r2SCAN gives alpha-silver gallium oxide (-1% biaxial strain in the (0001) plane) a strain perpendicular to the (0001) plane of 0.355 %.
rVV10 gives Hf2SnPtSe8 (P2/m) a cell volume per atom of 25.4 Å³ per atom.
MACE-MPA-0 (machine-learned potential) gives the W-Ta compound W₅Ta₄ (C2/m) a cell volume per atom of 16.9 Å³ per atom.
r2SCAN gives the La-Zn-Sn compound La₃Zn₂Sn (P4/mmm) a crystal density of 6.603 g/cm^3, an average nearest-neighbor distance ⟨dNN⟩ of 3.277 angstrom, a lattice constant a of 3.768 angstrom, a unit cell dimension c of 11.80 angstrom and a ⟨d⟩ from the Sn site to its 8 NNs of 3.421 angstrom.
OFR2 gives BiFeTiNaO₆ (R3) a DOS near EF (about ±0.4 eV) of 0.502 states/eV per atom, a DOS spin polarization near EF of -21.56 % and a maximum local spin moment of 2.572 μB.
r2SCAN predicts that SrBaTe₂O₈ (R-3) (remark: doubtful) has a directionally averaged hole effective mass (harmonic mean) of 3.326 mₑ.
PBEsol predicts that Cr₂InB₂ (chromium indium boride) (Cmmm) (+3% uniaxial strain along [010]) has a min. optical phonon freq. at Γ (imag. as negative) of 102.1 1/cm.
LDA predicts that nickel trialuminide (NiAl₃) (C2/m) has a cell volume per atom of 13.3 Å³ per atom.